r2SCAN predicts that a neutral Si vacancy (site 1 of 5) in SnSi13 in R3 (42-atom cell) has a computed highest occupied to lowest unoccupied eigenvalue gap of 0.000 eV. r2SCAN+rVV10 predicts that the (100) B2CoNi surface in Pmn21 (5.9 Å film) has a workfunction of 5.37 eV. PBEsol gives P substituting for S (site 1 of 6) in Cd5HgS6 in P3m1 (1 in 18) (remark: doubtful) a net spin magnetisation per cell of 0.152 μB and a maximum local spin moment of 0.034 μB. PBEsol gives a thin (001)-oriented layer of TeYb (about 12 Å thick) a workfunction of 3.20 eV.